Simulation summary

AlGeTe3 in P-31m, with the lattice vectors of InGeTe3 by N12-SX -> computed band gap 1.3 eV
ScZn3AlO6 in R3m by M08-SO -> computed band gap 6.6 eV